Calculated properties

Compound; Symmetry; Case; Theory; Remark; Mean electron effective mass [m_e]; observed
TiSiC2; Cm; -; PBEsol; -; 0.37; -
ferroelectric LiNbO3; -; under biaxial strain of +1.5% in the (11-20) plane; PBEsol; doubtful; 1.25; -
Ba4Hf3ZrS12; P-1; -3% uniaxial strain along [001], other dimensions held; PBEsol; -; 0.27; -
cubic perovskite SrTiO3; -; -4.5% biaxial strain in (111), no Poisson relaxation; r²SCAN; -; 0.54; SrTiO3 (Pm-3m): electron mass = 1.3 m_e (density-of-states, degenerate n-type, Schottky barrier tunnelling)
Ge2N2O; Cmc21; under biaxial strain of +1% in the (001) plane; PBE; -; 0.31; -
SnGeN2; Ima2; under biaxial strain of -1.5% in the (010) plane; PBEsol; -; 0.27; -
CaZrO3; Pm-3m; on the lattice of CaTiO3; LDA (VWN); -; 0.44; -
Hf3N2O3; Cmcm; -0.75% strain applied along the [100] axis; r²SCAN; -; 0.94; -
B2Te5; I4/m; -; PBE; -; 0.36; -
Al2PAs; R3m; -; SCAN; -; 0.33; -
WMoS4; P-6m2; shear strain of +5.4% between the [1-100] and [0001] directions; LDA; doubtful; 0.52; -
ZrSi2O6; C222; under 4 GPa; PBE; -; 0.59; -
2H-WSe2; P63/mmc; -2% biaxial strain in the (0001) plane; PBEsol; -; 0.39; -
In3GaSe3S; P3m1; -1.5% biaxial strain in the (0001) plane; PBE+D4; -; 0.11; -
Sr3SiSe; P3m1; under 2 GPa; GLLB-SC; -; 0.45; -
Y3Si6N11; P4bm; under uniaxial strain of +2% in the [001] direction, other dimensions fixed; mBJ; -; 0.96; -
GeSi2O6; C2; -; PBE; -; 0.55; -
As4Se3S3; -; sheet, +4% uniaxial strain along a shortest lattice vector; PBE; -; 0.94; -
LaLuTa2O8; C2; -; r2SCAN+rVV10; doubtful; 1.53; -
In2TeS; Fdd2; -; PBE; -; 0.50; -
K2ClBr; R-3m; +0.5% biaxial strain in the (0001) plane; r²SCAN; -; 0.42; -
Pb2SrZr3O9; P4/mmm; -; PBE; doubtful; 0.60; -
SI2; P42/mnm; lattice parameters set to SeI2 values; rSCAN; -; 0.37; -
HfZrGe2O8; Amm2; lattice parameters set to HfZrTi2O8 values; r²SCAN; -; 0.26; -